Calculated properties

crystal, space group, case, theory, remark, result
HfZr3O8, "I-42m, no. 121", Cr incorporated on the Hf sublattice (Cr_Hf), HSE06 hybrid DFT, -, "zero-phonon line for electron capture in charge state 0 3.50 eV; reorganization energy for electron capture by the q = 0 defect 2.03 eV; mean energy of the phonons coupled to electron capture by a center of charge 0 61 meV; S (Huang–Rhys, lower bound) for e⁻ capture at q = 0 33.4; classical electron capture barrier ΔE_b (initial charge 0) 0.27 eV; peak emission energy E_em for electron capture at charge 0 (if radiative) 1.47 eV"
Na4MgTeO6, "C2, no. 5", Mg vacancy (V_Mg), r2SCAN with HSE06 band edges, -, "zero-phonon line for electron capture in charge state -1 1.97 eV; reorganization energy for electron capture by the q = -1 defect 1.31 eV; mean energy of the phonons coupled to electron capture by a center of charge -1 57 meV; S (Huang–Rhys, lower bound) for e⁻ capture at q = -1 22.9; classical electron capture barrier ΔE_b (initial charge -1) 0.08 eV"
Sr4AlRuO8, "Cmmm, no. 65", "(010) facet, outermost layer 2 O, subsurface 2 Sr, from the bulk band edges", HSE06 hybrid DFT, -, electron affinity χ 1.96 eV
WO(PO4), Pna21, "(100) surface, ending in O over P", r2SCAN+U, -, surface energy γ 1.08 J m-2
Rb2Mn(SO4)2·6H2O, "P21/c, no. 14", "(010) facet, outermost layer O, subsurface H, from the bulk band edges", r2SCAN+U, -, electron affinity χ 1.36 eV
ThAl3, "P63/mmc, no. 194", "(10-10) facet, outermost layer Th, subsurface Al", r2SCAN meta-GGA, -, surface energy γ 1.26 J m-2
PbFCl-type NdSF, -, "(100) facet, outermost layer NdSF, subsurface NdSF, from the bulk band edges", HSE06 hybrid DFT, 4f levels left out, ionization potential (IP) 6.10 eV
LiSr4Si4N8F, "P4nc, no. 104", "(110) facet, outermost layer a half layer of N, subsurface Si", r2SCAN meta-GGA, -, computed band gap energy at the crystal face 2.29 eV
Zn2VO(PO4)2, "I4cm, no. 108", "(310) facet, outermost layer O, subsurface O, O and ZnOP", r2SCAN+U, -, outward relaxation of surface O atoms relative to the slab center 0.04 Å
HgGa4Sb4Te, "R3m, no. 160", "C incorporated on the Sb sublattice (C_Sb), Wyckoff position 3a (0, 0, 0.85)", HSE06 hybrid DFT, -, charge-state transition level (0/-1) referenced to the VBM 0.02 eV; charge-state transition level (0/-1) under the CBM 0.55 eV
SrY2Si3O10, "P-1, no. 2", "Li incorporated on the Sr sublattice (Li_Sr), defect formation energy minimized over growth conditions", r2SCAN with HSE06 band edges, further charges may be stable, formation energy ΔE_f with the Fermi level at the center of the bandgap 0.28 eV
Sr3Sc2O6, "I4/mmm, no. 139", "(103) facet, outermost layer Sr, subsurface 2 O", r2SCAN meta-GGA, -, surface energy γ 1.15 J m-2
InTaI6, "C2/m, no. 12", -, r2SCAN+rVV10, -, electron affinity of an isolated layer 4.77 eV; monolayer thickness t (top to bottom atomic plane) 3.91 Å; layer-to-layer distance in the crystal 6.02 Å; distance of closest approach between atoms of different layers 4.08 Å
CuZn2AlS4, "I-42m, no. 121", "Mg incorporated on the Al sublattice (Mg_Al), defect formation energy minimized over growth conditions", r2SCAN with HSE06 band edges, further charges may be stable, formation energy ΔE_f with the Fermi level at the center of the bandgap 0.03 eV
Li3Ga2, R-3m, "(10-11) surface, ending in Li over Ga, Li and Ga", r2SCAN meta-GGA, -, vacuum work function 2.99 eV
Si, -, Au-Li pair (Au_Si–Li_i), HSE06 hybrid DFT, another spin is within 0.1 eV, μ_spin(q = +1) 3 μB; μ_spin(q = 0) 2 μB
alpha-Ga2O3, R-3c, O vacancy, DD-RSH-CAM, further charges may be stable, charge-state transition level (+2/0) referenced to the VBM 4.25 eV; charge-state transition level (+2/0) under the CBM 1.64 eV
RbZnBe3F9, P-6c2, interstitial H, r2SCAN with HSE06 band edges, further charges may be stable, zero-phonon line for hole capture in charge state -1 5.91 eV; Franck–Condon relaxation energy on hole trapping by the -1 charge state 3.31 eV; average phonon energy for hole capture in charge state -1 69 meV; lower bound to the Huang-Rhys S factor for hole capture at a centre in charge state -1 47.8; classical hole capture barrier from the configuration coordinate diagram (initial charge -1) 0.51 eV; PL band maximum ħω_max for radiative capture of a VBM hole in charge state -1 2.60 eV
ZnSe, -, H-H pair (H_i–H_i), HSE06 hybrid DFT, -, μ_spin(q = +2) 0 μB; μ_spin(q = 0) 0 μB
MnFe4B2P, "I4/mcm, no. 140", "neutral P vacancy (V_P), under phosphorus-rich conditions", r2SCAN meta-GGA, -, formation enthalpy 2.55 eV
CuAgZn2, "P4/mmm, no. 123", "(001) facet, outermost layer a half layer of Ag, subsurface Zn", r2SCAN meta-GGA, -, vacuum work function 4.09 eV
Sm2CoScO6, "P21/c, no. 14", Zr incorporated on the Sc sublattice (Zr_Sc), r2SCAN with HSE06 band edges, further charges may be stable, number of unpaired electrons in the +1 charge state 0.00; number of unpaired electrons in the 0 charge state 1
ZnWN2, "P63/mmc, no. 194", N vacancy (V_N), r2SCAN with HSE06 band edges, -, "zero-phonon line for electron capture in charge state 0 0.49 eV; reorganization energy for electron capture by the q = 0 defect 0.25 eV; mean energy of the phonons coupled to electron capture by a center of charge 0 43 meV; S (Huang–Rhys, lower bound) for e⁻ capture at q = 0 5.9; classical electron capture barrier ΔE_b (initial charge 0) 0.06 eV"
SrMg2As2, "P-3m1, no. 164", Li incorporated on the Sr sublattice (Li_Sr), DD-RSH-CAM, -, charge-state transition level (0/-1) referenced to the VBM 0.05 eV; charge-state transition level (0/-1) under the CBM 2.09 eV
Pd5GaP, P4/mmm, "(101) surface, ending in half a plane of Pd over Pd and Pd", r2SCAN meta-GGA, -, vacuum work function 4.48 eV
In3GaP4, "P-43m, no. 215", P self-interstitial (P_i), r2SCAN with HSE06 band edges, -, charge-state transition level (+1/0) referenced to the VBM 1.02 eV; charge-state transition level (+1/0) under the CBM 0.55 eV; charge-state transition level (0/-1) referenced to the VBM 1.35 eV; charge-state transition level (0/-1) under the CBM 0.22 eV
Sr4Ti4O11, "Amm2, no. 38", -, r2SCAN+U, -, magnetization M 0.11 μB/atom
BaSr3Ti4O12, "I4mm, no. 107", "neutral Sr vacancy (V_Sr), Wyck. 4b, frac. coords. 0 0.5 0.5, Sr-rich environment", r2SCAN meta-GGA, -, unrelaxed defect formation energy 10.45 eV; ΔM_net 0.0 μB
Y10Ga3Sb3, P-62m, "(10-11) surface, ending in YSb over YGa", r2SCAN meta-GGA, -, vacuum work function 3.39 eV
Ge3TeSe2, "P3m1, no. 156", "F incorporated on the Se sublattice (F_Se), 1c site (2/3, 1/3, 0.12)", r2SCAN+rVV10 with HSE06 band edges, further charges may be stable, zero-phonon line for hole capture in charge state -1 0.45 eV; Franck–Condon relaxation energy on hole trapping by the -1 charge state 0.26 eV; average phonon energy for hole capture in charge state -1 13 meV; lower bound to the Huang-Rhys S factor for hole capture at a centre in charge state -1 19.6; classical hole capture barrier from the configuration coordinate diagram (initial charge -1) 0.03 eV
Ag2MgSnS4, "P-42m, no. 111", "single Ag ↔ Mg site swap, charge: 0", r2SCAN meta-GGA, -, defect formation energy E_form of a closely spaced antisite pair 0.27 eV
BiTaO4, "Pnna, no. 52", "O vacancy (V_O), 8e site (0.14, 0.7, 0.01)", r2SCAN with HSE06 band edges, further charges may be stable, charge-state transition level (+2/-2) referenced to the VBM 3.52 eV; charge-state transition level (+2/-2) under the CBM 0.94 eV